Calculated properties

crystal, symmetry, system, method, result, measured
Sn3Ge5, P-43m, -, DFT (PBEsol), N(E) within ~0.2 eV of E_F 0.080 states/eV per atom, -
IrHf2Mg, Fm-3m, -, optB88-vdW, N(E) within ~0.2 eV of E_F 0.917 states/eV per atom; mean Fermi velocity ⟨v_F⟩ 2.808 10⁵ m/s, -
FeMnB2, Amm2, +4.5% biaxial strain in the (001) plane, DFT (PBEsol), N(E) within ~0.2 eV of E_F 0.542 states/eV per atom; mean Fermi velocity ⟨v_F⟩ 2.847 10⁵ m/s; spin polarization near the Fermi level -44.43 %; maximum local spin moment 1.676 μ_B; elastic strain energy 51.63 meV/atom; average in-plane stress (tensile positive) 21.98 GPa, -
AgNi3Ru2, P4/mmm, on the lattice of Fe2Ni3Ag, vdW-DF-cx, N(E) within ~0.2 eV of E_F 1.254 states/eV per atom, -
MoTaAs2, Imm2, "+2% biaxial strain in the (100) plane, other dimensions held", hybrid DFT (HSE06), N(E) within ~0.2 eV of E_F 0.281 states/eV per atom; mean Fermi velocity ⟨v_F⟩ 5.544 10⁵ m/s, -
CaIrRuGe2, I-4m2, -, hybrid DFT (HSE06), N(E) within ~0.2 eV of E_F 0.353 states/eV per atom, -
Cu2Au2Ag, C2/c, +0.75% biaxial strain in the (001) plane, HSE03, N(E) within ~0.2 eV of E_F 0.237 states/eV per atom; elastic strain energy 0.872 meV/atom; average in-plane stress (tensile positive) 1.147 GPa, -
Hf3C2F, P-3m1, on the lattice of Hf3C2N, HSE12s+SOC, N(E) within ~0.2 eV of E_F 0.223 states/eV per atom, -
Cu3Ti2Hf, P-3m1, on the lattice of HfTi2Zn3, MS-B86bl, N(E) within ~0.2 eV of E_F 0.663 states/eV per atom; spin polarization near the Fermi level 7.78 %; maximum local spin moment 0.879 μ_B, -
Ag3Te2, P-3m1, -, hybrid DFT (HSE06), N(E) within ~0.2 eV of E_F 0.386 states/eV per atom, -
hexagonal SnNi3, -, -, DFT-LDA, N(E) within ~0.2 eV of E_F 0.574 states/eV per atom; ΔE (vs. Pm-3m phase) -9.83 meV/atom, -
IrRu5Ti2, Amm2, -, DFT-LDA, N(E) within ~0.2 eV of E_F 1.085 states/eV per atom, -
V2NbSi6, C222, -, DFT-LDA, N(E) within ~0.2 eV of E_F 0.507 states/eV per atom, -
InSc2YN, P4/mmm, "+1.5% uniaxial strain along [110], other dimensions held", hybrid DFT (HSE06), "N(E) within ~0.2 eV of E_F 0.408 states/eV per atom; elastic strain energy 3.107 meV/atom; uniaxial stress (+ tensile, − compressive) 3.390 GPa", -
Au5SiP, P4/mmm, -, HSE12, N(E) within ~0.2 eV of E_F 0.219 states/eV per atom, -
CuPdPtHf, I-4m2, "+2.4% biaxial strain in the (001) plane, other dimensions held", rMS-RPBEl, N(E) within ~0.2 eV of E_F 0.371 states/eV per atom; mean Fermi velocity ⟨v_F⟩ 5.529 10⁵ m/s; elastic strain energy 20.22 meV/atom; average in-plane stress (tensile positive) 8.988 GPa, -
Nb2TiN3, Cm, -, HISS, N(E) within ~0.2 eV of E_F 0.472 states/eV per atom, -
Nb2Mo2CN3, Pmm2, -, DFT (r2SCAN), N(E) within ~0.2 eV of E_F 0.264 states/eV per atom, -
TlCuO2, R-3m, -, rev-vdW-DF2, N(E) within ~0.2 eV of E_F 0.728 states/eV per atom; mean Fermi velocity ⟨v_F⟩ 1.466 10⁵ m/s, -
Ni2InSi2, I4/mmm, on the lattice of MgNi2Si2, DFT (r2SCAN), "N(E) within ~0.2 eV of E_F 0.518 states/eV per atom; directionally averaged bare plasma frequency 6.601 eV; bare in-plane plasma frequency ω_p,ab 6.617 eV; intraband plasma frequency ω_p (E ∥ c) 6.569 eV; (ρλ)_avg over directions 7.729 10⁻¹⁶ Ω m²; bulk resistivity × MFP, basal plane 7.535 10⁻¹⁶ Ω m²", -
Au3Pd, P63/mmc, on the lattice of Au3Cu, vdW-DF3-opt1, N(E) within ~0.2 eV of E_F 0.304 states/eV per atom, -
W3NbC2Si2, P3m1, -, DFT (PBEsol), N(E) within ~0.2 eV of E_F 0.477 states/eV per atom; Voigt–Reuss–Hill shear modulus 107.4 GPa; E_Hill 282.8 GPa; C11 351.7 GPa; C12 172.1 GPa; C13 231.1 GPa, -
Sn2YMg, P4/mmm, +2.25% shear strain between [001] and [110], hybrid DFT (HSE06), N(E) within ~0.2 eV of E_F 0.454 states/eV per atom; mean Fermi velocity ⟨v_F⟩ 6.944 10⁵ m/s; elastic strain energy 1.018 meV/atom; shear stress 0.447 GPa, -
WGe2, I4/mmm, -1% biaxial strain in the (001) plane, DFT (r2SCAN), N(E) within ~0.2 eV of E_F 0.227 states/eV per atom; mean Fermi velocity ⟨v_F⟩ 4.758 10⁵ m/s; elastic strain energy 4.221 meV/atom; average in-plane stress (tensile positive) -4.462 GPa, -
Al3Co5, Im-3m, -, r²SCAN+rVV10, N(E) within ~0.2 eV of E_F 0.248 states/eV per atom; spin polarization near the Fermi level 62.00 %; maximum local spin moment 2.195 μ_B, -
SiGe4C, P3m1, +0.75% uniaxial strain along [1-100], OFR2, N(E) within ~0.2 eV of E_F 0.078 states/eV per atom, -
TaMo3N4, P-3m1, -, DFT (r2SCAN), N(E) within ~0.2 eV of E_F 0.347 states/eV per atom, -
GaNi2Si, P63/mmc, -, DFT-LDA, N(E) within ~0.2 eV of E_F 0.325 states/eV per atom, -
AgIrSc2, Fm-3m, -, HSEsol, N(E) within ~0.2 eV of E_F 0.404 states/eV per atom; mean Fermi velocity ⟨v_F⟩ 6.394 10⁵ m/s, -
L12 Pd3Fe, -, at 5 GPa, MS-PBEl, N(E) within ~0.2 eV of E_F 0.699 states/eV per atom; mean Fermi velocity ⟨v_F⟩ 3.770 10⁵ m/s; spin polarization near the Fermi level -42.30 %; maximum local spin moment 3.422 μ_B, "Pd3Fe (Pm-3m) at ambient pressure: ordered moment = 3 μB (for Fe, atomically ordered, neutron diffraction)"
MgCa, Pm-3m, on the lattice of CaZn, DFT (r2SCAN), N(E) within ~0.2 eV of E_F 0.760 states/eV per atom; mean Fermi velocity ⟨v_F⟩ 5.808 10⁵ m/s; directionally averaged bare plasma frequency 5.913 eV; (ρλ)_avg over directions 9.738 10⁻¹⁶ Ω m², -
RuRhGa2, P4/mmm, -, DFT (r2SCAN), N(E) within ~0.2 eV of E_F 0.298 states/eV per atom; mean Fermi velocity ⟨v_F⟩ 7.155 10⁵ m/s; Voigt–Reuss–Hill shear modulus 102.9 GPa; E_Hill 267.4 GPa; C11 358.3 GPa; C12 150.7 GPa, -